[r2SCAN+rVV10] clean GaN(10-10) surface, etch step *GaF + HF(g) → *GaF-F + H (on 1 N) (HF splitting its H-F bond; once the site has reacted with 1 HF), 0.99 nm² slab model (remark: not checked against measurements; other bonds change too): reaction energy ΔEr (product relative to isolated reactants) = -2.29 eV
[r2SCAN+rVV10//rev-vdW-DF2] conversion of surface-bound cyclo[C(CH2CH3)(O)CHCHCHCH] to cyclo[C(CH2CH3)(O)CHCCHCH] by O adatoms, with OH* as co-product, on Rh(211) (remark: not checked against measurements; the slab's lower magnetic state isn't used): energy of reaction with all species adsorbed separately = -0.08 eV
[r2SCAN+rVV10//rev-vdW-DF2] Al(CH3CH(CH2)CH3)3I* → Al(CH3CH(CH2)CH3)3* + I* on the Al-terminated θ-CuAl2(001) surface (remark: this method puts whole depositions too far uphill): energy of reaction with all species adsorbed separately = -0.26 eV
[rev-vdW-DF2] SiHCH3* dissociation to SiCH3* + H* at the (0001) surface of ruthenium (remark: not checked against measurements; a bond is so stretched that an adsorbate may be little more than its pieces): energy of reaction with all species adsorbed separately = -0.14 eV
[optB88-vdW//r2SCAN+rVV10] clean TiN(100), reaction MoCl5 → MoCl4* + Cl* at a full inhibitor layer of butylphosphonic acid (bound by BuPO3H2 → PC4H10O3* + ½ H2; 5.6 per nm²), less one molecule per cell,, slab cell with a surface area of 1.78 nm² (remark: not checked against measurements; a product has no bond to the surface, and might desorb): reaction energy before product desorption, relative to the separated reactants = -1.83 eV
[rev-vdW-DF2] scission of surface-bound CH3CHCHN(CH3)CH3 into surface-bound N(CH3)2 and CH3CHCH on the Ni/Si termination of NiSi(111) (remark: not checked against measurements): energy of reaction with all species adsorbed separately = -0.89 eV
[HSE06-D3(BJ)//r2SCAN+rVV10] OH-terminated a-WO3 (4.1 OH/nm²) as a model for tungsten native oxide, reaction RuCp2 → C10H9Ru* + H* (by C-H scission; RuCp2 = bis(cyclopentadienyl)ruthenium), slab cell with a surface area of 1.46 nm² (remark: not checked against measurements; one patch of a glass that a learned potential made): reaction energy before product desorption, relative to the separated reactants = 0.17 eV
[r2SCAN+rVV10] hydroxylated m-ZrO2(-111) with 4.5 × 10¹⁴ bridging OH/cm², reaction O-H* + Hf(NMe2)4 → O-Hf(NMe2)3* + HNMe2 (Hf(NMe2)4 = tetrakis(dimethylamido)hafnium) at a full inhibitor layer of butanal (bound by butanal + H* → C4H9O*; 3.0 per nm²), slab cell with a surface area of 1.33 nm² (remark: not checked against measurements; the separated products may be too high): reaction energy between isolated reactants and isolated products = -0.94 eV
[rev-vdW-DF2] surface reaction MoO2Cl2* + SiH3* ⟶ MoO2Cl* + SiH3Cl* on the Si-terminated tetragonal MoSi2(112) slab (remark: this method puts whole depositions too far uphill; the surface itself rearranges): energy of reaction with all species adsorbed separately = 0.13 eV
[optB88-vdW//r2SCAN+rVV10] bare Mo(110), reaction [C4H9S]* + MoCl5 → Cl* + [C4H9S]MoCl4* at a full inhibitor layer of butanethiol (bound by BuSH → C4H9S* + ½ H2; 5.9 per nm²), less one molecule per cell,, 1.54 nm² cell (remark: not checked against measurements; other bonds change too; the separated products may be too high): reaction energy between isolated reactants and isolated products = 0.87 eV
[HSE06-D3(BJ)//r2SCAN+rVV10] bare tetragonal SrTiO3(001), TiO2-ended, etch step COF2(g) → COF (on 1 O and 1 Ti) + F (on 1 Ti) (COF2 breaking its C-F bond), 1.21 nm² cell (remark: not checked against measurements): ΔE from the separated reactants to the product = -2.97 eV
[optB88-vdW//rev-vdW-DF2] SiH3I* → SiH2I* + H* step on the Ni-terminated δ-Ni2Si(100) slab (axes b < a < c) (remark: not checked against measurements; a pose with a barely broken bond is lower): energy of reaction with all species adsorbed separately = -0.21 eV
[RPBE//rev-vdW-DF2] surface reaction CH3NCH2* → CH2NCH2* + H* on the Si-terminated PtSi(011) surface (axes b < a < c) (remark: not checked against measurements): energy of reaction with all species adsorbed separately = 0.39 eV
[HSE06-D3(BJ)//r2SCAN+rVV10] clean Si(001)-2×1, strained by −3.0% in its plane, reaction Ge (second layer) + Si (top layer) → Ge (top layer) + Si (second layer) (direct exchange between the top two layers; the two bonded atoms swap places directly, with no adatom or vacancy to help), 2.22 nm² cell (remark: not checked against measurements; a bare dimer is flat rather than buckled in some state; its electronic state is in doubt): net energy change on reaction, ΔE = -0.36 eV
[RPBE//rev-vdW-DF2] the reaction Al(CH3CH(CH2)CH3)Cl* → AlCl* + CH3CH(CH2)CH3* on Al-terminated Al3Ti(110) (remark: this method puts whole depositions too far uphill): energy of reaction with all species adsorbed separately = 0.38 eV
[optB88-vdW//r2SCAN+rVV10] amorphous TiO2 with 4.1 OH per nm², reaction O-[C3H9Si]* + Ru(EtCp)2 → O-Ru(EtCp)* + [C3H9Si]EtCp (Ru(EtCp)2 = bis(ethylcyclopentadienyl)ruthenium) at a full inhibitor layer of (dimethylamino)trimethylsilane (bound by SiMe3(NMe2) + H* → SiC3H9* + C2H7N; 3.4 per nm²), 1.46 nm² cell (remark: not checked against measurements; one patch of a glass that a learned potential made): reaction energy before product desorption, relative to the separated reactants = 2.13 eV, reaction energy between isolated reactants and isolated products = 3.32 eV
[optB88-vdW//rev-vdW-DF2] the reaction CH2C(O)CHNCH* → CH2C(O)CHNC* + H* on Cu(111) (remark: not checked against measurements): energy of reaction with all species adsorbed separately = 0.21 eV
[r2SCAN+rVV10//rev-vdW-DF2] dissociation of adsorbed SiClI into SiCl* and I* on Si-terminated CoSi2(111) (remark: not checked against measurements): energy of reaction with all species adsorbed separately = -0.65 eV
[r2SCAN+rVV10] Co(0001) (clean surface), reaction Ru(EtCp)2 → C14H17Ru* + H* (by C-H scission; Ru(EtCp)2 = bis(ethylcyclopentadienyl)ruthenium) at a full inhibitor layer of butanethiol (bound by BuSH → C4H9S* + ½ H2; 6.1 per nm²), less one molecule per cell,, slab cell with a surface area of 1.47 nm² (remark: not checked against measurements): reaction energy before product desorption, relative to the separated reactants = 0.83 eV
[rev-vdW-DF2] dissociation of adsorbed CH3CCH into CH2CCH* and H* on Al-terminated RuAl(100) (remark: not checked against measurements; the program warned about an electronic state): energy of reaction with all species adsorbed separately = 0.07 eV
[optB88-vdW//rev-vdW-DF2] dissociation of adsorbed SiFI into SiF* and I* on Si-terminated Mo3Si(110) (remark: not checked against measurements): energy of reaction with all species adsorbed separately = -0.03 eV
[optB88-vdW//rev-vdW-DF2] reaction Ti(cyclo[CCHCHCHCHCH])* → Ti* + cyclo[CCHCHCHCHCH]* on Si-terminated C54-TiSi2(111) (remark: this method puts whole depositions too far uphill): energy of reaction with all species adsorbed separately = 0.93 eV
[r2SCAN+rVV10] amorphous SiO2 after drying, with exposed, strained Si and a free OH coverage of 1.4 per nm², reaction O-H* + Ge2H6 → O-GeH3* + GeH4, slab cell with a surface area of 1.45 nm² (remark: not checked against measurements; one patch of a glass that a learned potential made; the slab has a lower form): reaction energy before product desorption, relative to the separated reactants = -0.33 eV, reaction energy between isolated reactants and isolated products = -0.05 eV, energy required to desorb the gaseous product = 0.28 eV
[optB88-vdW//rev-vdW-DF2] scission of surface-bound RhH(PF3) into surface-bound RhH and PF3 on the Al/Rh termination of RhAl(110) (remark: this method puts whole depositions too far uphill): energy of reaction with all species adsorbed separately = 0.31 eV
[r2SCAN+rVV10//rev-vdW-DF2] reaction cyclo[C(CHCH)CCCHCH]* → cyclo[C(CH)CCCHCH]* + CH* on Si-terminated NiSi2(111) (remark: not checked against measurements): energy of reaction with all species adsorbed separately = 1.50 eV
[r2SCAN+rVV10] Si(100)-(2×1) slab fully F-capped at the dimers, one F per dimer atom, etch step (*Ge)2SiF2 + F2(g) → (*Ge)SiF3 + *GeF (F2 breaking the Si-Ge back bond; once the site has reacted with 1 F2; Ge in place of three of the site's Si neighbours), A = 1.18 nm² per surface cell (remark: not checked against measurements; a ligand bridges two atoms, which the equation doesn't show): ΔE from the separated reactants to the product = -7.04 eV
[optB88-vdW//rev-vdW-DF2] dissociation of adsorbed AlHI2 into adsorbed AlI2 and an adsorbed H atom on Al-terminated γ-TiAl(110) (remark: this method puts whole depositions too far uphill): energy of reaction with all species adsorbed separately = -0.43 eV
[r2SCAN+rVV10//rev-vdW-DF2] the reaction Ta(CH3O)3(NH2)* → Ta(CH3OH)(CH3O)2(NH)* on N-terminated ε-TaN(10-11) (remark: this method puts whole depositions too far uphill): energy of reaction with all species adsorbed separately = 0.77 eV
[rev-vdW-DF2//r2SCAN+rVV10] amorphous Si3N4 with surface densities of 4.3 NH2 and 4.3 NH per nm², reaction [C4H11N]* + HfCl4 → [C4H11N]·HfCl4* at a full inhibitor layer of butylamine (bound by BuNH2 → C4H11N*; 1.7 per nm²), slab cell with a surface area of 1.16 nm² (remark: not checked against measurements; its edge-sharing tetrahedra may be unusually reactive; one patch of a glass that a learned potential made; the reference layer relaxed to a lower form; the slab has a lower form): reaction energy before product desorption, relative to the separated reactants = -1.34 eV
[PBE0-D3(BJ) on r2SCAN+rVV10 geometries] amorphous phase of Al2SiO5, reaction Al-O + HF → Al-F + H-O of one molecule with one Al-O bond, single site chosen for low TS energy, bond length: 1.72 Å, attacked Al coordination: 4 O, leaving O coordination: 1 Si + 1 Al, bond angle at that O: 121° (remark: the same calculation in r2SCAN+rVV10 missed its lab check on reaction energies; a learned potential made the glass; other bonds change too; the search is unsure in glasses with a metal; the attacked bond doesn't fully break): product-state energy with the free molecule plus empty glass as the zero of energy (negative = more stable) = -1.42 eV
[RPBE//rev-vdW-DF2] splitting of SiI2OH* into SiI2* and OH* on the tetragonal WSi2(112) surface with silicon as the outermost layer (remark: not checked against measurements; a pose with a barely broken bond is lower): energy of reaction with all species adsorbed separately = -0.36 eV
[optB88-vdW//rev-vdW-DF2] surface reaction CH3OH* → CH2OH* + H* on the Si-terminated MnP-type RhSi(011) surface (axes b < a < c) (remark: not checked against measurements): energy of reaction with all species adsorbed separately = 0.25 eV